compound; space group; system; functional; result; experiment
La2NiSnO6; P2_1/c, monoclinic; +1.5% biaxial strain in the (001) plane; PBE; "lattice constant a 5.740 Å; lattice constant b 5.908 Å; lattice constant c 9.761 Å; density 6.790 g/cm³; mean distance to the nearest neighbour 2.162 Å; shortest distance from O to its first shell of neighbours 2.079 Å"; -
MoCr2Si6; C222; +0.5% biaxial strain in the (010) plane; PBEsol; "lattice constant a 4.494 Å; lattice constant b 7.685 Å; lattice constant c 6.438 Å; density 5.504 g/cm³; mean distance to the nearest neighbour 2.475 Å; shortest distance from Cr to its first shell of neighbours 2.455 Å"; -
γ-GaSe; R3m; -1% biaxial strain in the (0001) plane; PBE+D3(BJ); "lattice constant a 3.742 Å; lattice constant c 23.95 Å; density 5.101 g/cm³; mean distance to the nearest neighbour 2.461 Å; shortest distance from Ga to its first shell of neighbours 2.449 Å; longest distance from Ga to its first shell of neighbours 2.473 Å"; "unstrained GaSe (hexagonal (lamellar)): density 5.01 g/cm³; unstrained GaSe (γ, R3m): a = 3.755, c = 23.92 Å"
MnFe2; Cmmm; +0.5% biaxial strain in the (001) plane; PBE; "lattice constant a 4.018 Å; lattice constant b 8.419 Å; lattice constant c 4.002 Å; density 8.174 g/cm³; mean distance to the nearest neighbour 2.433 Å; shortest distance from Mn to its first shell of neighbours 2.422 Å"; -
Nb2AsP; Cm, monoclinic; -1.6% uniaxial strain along [100]; PBE; "lattice constant a 11.88 Å; lattice constant b 3.429 Å; lattice constant c 10.24 Å; density 7.253 g/cm³; mean distance to the nearest neighbour 2.554 Å; shortest distance from Nb to its first shell of neighbours 2.514 Å"; -
CdInAlO4; R3m, rhombohedral; at 5 GPa; PBE; "lattice constant a 3.319 Å; lattice constant c 27.10 Å; density 6.133 g/cm³; mean distance to the nearest neighbour 1.998 Å; shortest distance from Al to its first shell of neighbours 1.841 Å; longest distance from Al to its first shell of neighbours 1.917 Å"; -
Ni2InSb; Pmma; -; PBE; "lattice constant a 5.113 Å; lattice constant b 4.001 Å; lattice constant c 6.887 Å; density 8.344 g/cm³; mean distance to the nearest neighbour 2.587 Å; shortest distance from Ni to its first shell of neighbours 2.557 Å"; -
Ti4TaNb2Al9; Pmmm, orthorhombic; +1% biaxial strain in the (010) plane; LDA; "lattice constant a 5.609 Å; lattice constant b 5.525 Å; lattice constant c 8.157 Å; density 5.262 g/cm³; mean distance to the nearest neighbour 2.760 Å; shortest distance from Ti to its first shell of neighbours 2.763 Å"; -